Calculated properties

PBEsol on rescaled r²SCAN geometries predicts that a pair of oxygen interstitials in RuAl in Pm-3m, #221 (CsCl type structure, 108-site supercell, 2.83 Å apart, sharing no host neighbours, each O beside 2 Al) (remark: not checked against measurements; the interaction reaches far, so further shells and periodic images may matter) has an E_b (positive if bound) of -0.260 eV. rev-vdW-DF2 on r²SCAN+rVV10 geometries gives one Mn atom on suspended single-layer h-BN with a double vacancy (remark: the same calculation in r2SCAN+rVV10 missed its lab check) a depth of the deepest binding site below the free-atom energy (positive if bound) of 6.75 eV, a transition-state energy for penetration relative to the free atom of -6.67 eV, a most favorable site energy, adatom on the perfect sheet as reference of -6.59 eV and an energy of the penetration transition state referenced to the adatom on the pristine sheet of -6.51 eV. PBEsol on rescaled r²SCAN geometries predicts that interstitial N paired with Cu substituting for Al in Al in Fm-3m, #225 (108-site supercell, 4.36 Å apart, sharing 1 host neighbour, N beside 4 Al) (remark: not checked against measurements; takes r2SCAN's k-mesh correction, which is too large for this functional; may not be converged with the k-mesh) has an E_b (positive if bound) of 0.028 eV. r²SCAN+rVV10 gives single Sn atom on free-standing monolayer 1H-MoS₂ with a V_MoS3 vacancy complex (one Mo and three neighbouring S, cut from the upper face) (remark: this method missed its lab check) a depth of the deepest binding site below the free-atom energy (positive if bound) of 3.33 eV, a transition-state energy for penetration relative to the free atom of -2.62 eV, a ΔE at the most stable site vs. bulk Sn of 0.06 eV, an energy of the penetration transition state referenced to bulk Sn of 0.77 eV, a most favorable site energy, adatom on the perfect sheet as reference of -2.14 eV and an energy of the penetration transition state referenced to the adatom on the pristine sheet of -1.43 eV. PBEsol on rescaled r²SCAN geometries gives interstitial N paired with Al substituting for Cu in Cu in Fm-3m, #225 (108-site supercell, 1.85 Å apart, sharing 4 host neighbours, N beside 5 Cu) (remark: not checked against measurements) an E_b (positive if bound) of 0.346 eV. RPBE on r²SCAN+rVV10 geometries predicts that one Na adatom on unsupported graphene with a four-atom hole (a C and its three first neighbours) whose 6 dangling bonds are each passivated by one H (remark: the same calculation in r2SCAN+rVV10 missed its lab check) has a depth of the deepest binding site below the free-atom energy (positive if bound) of 1.05 eV, a transition-state energy for penetration relative to the free atom of -0.39 eV, a most favorable site energy, adatom on the perfect sheet as reference of -0.61 eV and an energy of the penetration transition state referenced to the adatom on the pristine sheet of 0.05 eV. rev-vdW-DF2 on r²SCAN+rVV10 geometries predicts that a single Ag adatom on suspended single-layer 1H-MoS₂ containing one S vacancy in its upper face, at 2% biaxial tension (remark: the same calculation in r2SCAN+rVV10 missed its lab check) has a depth of the deepest binding site below the free-atom energy (positive if bound) of 2.46 eV, a transition-state energy for penetration relative to the free atom of 2.56 eV, a most favorable site energy, adatom on the perfect sheet as reference of -1.90 eV and an energy of the penetration transition state referenced to the adatom on the pristine sheet of 3.12 eV. r²SCAN+rVV10 gives a single Zr adatom on free-standing monolayer h-BN with a six-atom ring vacancy (remark: this method missed its lab check) a depth of the deepest binding site below the free-atom energy (positive if bound) of 8.10 eV, a ΔE at the most stable site vs. bulk Zr of -2.14 eV and a most favorable site energy, adatom on the perfect sheet as reference of -7.08 eV. RPBE on r²SCAN+rVV10 geometries predicts that one Nb atom on free-standing monolayer 1H-MoS2 with a 21.8° tilt boundary of pentagons and heptagons, with Mo-Mo bonds (remark: the same calculation in r2SCAN+rVV10 missed its lab check) has a depth of the deepest binding site below the free-atom energy (positive if bound) of 5.82 eV, a transition-state energy for penetration relative to the free atom of -4.58 eV, a most favorable site energy, adatom on the perfect sheet as reference of -3.66 eV and an energy of the penetration transition state referenced to the adatom on the pristine sheet of -2.42 eV. rev-vdW-DF2 on r²SCAN+rVV10 geometries gives one Bi atom on free-standing pristine monolayer GaSe (remark: the same calculation in r2SCAN+rVV10 missed its lab check) a depth of the deepest binding site below the free-atom energy (positive if bound) of 0.28 eV and a transition-state energy for penetration relative to the free atom of 1.77 eV. HSE06+rVV10 on r²SCAN+rVV10 geometries predicts that one sodium atom on an unsupported 1H-WS₂ monolayer with a pair of sulfur vacancies stacked directly above one another in the two faces (remark: the same calculation in r2SCAN+rVV10 missed its lab check) has a depth of the deepest binding site below the free-atom energy (positive if bound) of 2.18 eV, a transition-state energy for penetration relative to the free atom of 5.13 eV, a most favorable site energy, adatom on the perfect sheet as reference of -1.22 eV and an energy of the penetration transition state referenced to the adatom on the pristine sheet of 6.09 eV. RPBE on r²SCAN+rVV10 geometries predicts that Y adatom on a free-standing GaS monolayer containing a single top-layer S vacancy (remark: the same calculation in r2SCAN+rVV10 missed its lab check; may not be converged; a lower state that displaces an atom of the sheet isn't counted) has a depth of the deepest binding site below the free-atom energy (positive if bound) of 3.27 eV and a most favorable site energy, adatom on the perfect sheet as reference of -2.12 eV.